Simulation summary

Calculations on ruthenium (0001) surface, bare before adsorption, with 15.9 × 10¹⁴ Cl atoms/cm² adsorbed (0.76 nm² cell) with r2SCAN+rVV10 (remark: a rebuilt layer, which a real surface needn't reach; from a provisional projection) yield a mean Cl-Ru ICOHP (added Cl bonded to 1 Ru) of -3.78 eV and a mean Cl-Ru bond order ICOBI (added Cl bonded to 1 Ru) of 0.71.
With r2SCAN+rVV10, we obtain for initially bare RuO2(110) with 7.7 O per nm² removed and 2 Cl put in place of each (1.18 nm² cell) (remark: a rebuilt layer, which a real surface needn't reach; from a provisional projection; its electronic state is in doubt) a mean Cl-Ru ICOHP (added Cl bonded to 2 Ru) of -2.87 eV and a mean Cl-Ru bond order ICOBI (added Cl bonded to 2 Ru) of 0.45.
Calculations on Cl-covered RuAl(110) at a coverage of 12.0 Cl atoms/nm², starting from the clean surface (1.00 nm² cell) with r2SCAN+rVV10 (remark: a rebuilt layer, which a real surface needn't reach; from a provisional projection; r2SCAN+rVV10's magnetism here may be an artefact) yield a mean Cl-Ru ICOHP (added Cl bonded to 1 Al and 2 Ru) of -1.66 eV, a mean Cl-Ru bond order ICOBI (added Cl bonded to 1 Al and 2 Ru) of 0.26, a mean Cl-Al ICOHP (added Cl bonded to 1 Al and 2 Ru) of -4.59 eV and a mean Cl-Al bond order ICOBI (added Cl bonded to 1 Al and 2 Ru) of 0.53.